{"formula": "NiSi (MnP-type), (011) twin boundary, B on Si site", "case": "Si substitutional site, 2.0 Å off the boundary plane, 1 solute/0.66 nm²", "xc": "r2SCAN", "remark": "not checked against measurements", "segregation energy from a substitutional site in bulk NiSi (negative if bound) [eV]": -0.19}